* HgLi2SiSe4 (space group I-42m, No. 121): r2SCAN meta-GGA bulk modulus 38 GPa
* AlGaZn2 (space group C2/m, No. 12): PET-MAD-S 1.6 (machine-learned potential) bulk modulus 69 GPa
* SrIr2In9 (space group P6/mmm): MACE-MPA-0 (machine-learned potential) bulk modulus 55 GPa
* PbN3Br (space group P21/m, No. 11): PET-OMAD-S (machine-learned potential) bulk modulus 41 GPa
* Zr6CSn (space group R-3, No. 148): SevenNet-0 (machine-learned potential) bulk modulus 88 GPa
* Ag2CoAl3 (space group P4/mmm): MACE-MPA-0 (machine-learned potential) bulk modulus 108 GPa
* Pd2RuMg3Ge3 (space group P-62m, No. 189): PET-OMAD-S (machine-learned potential) bulk modulus 111 GPa
* GaLiSTe (space group Cc, No. 9): GGA-PBEsol bulk modulus 37 GPa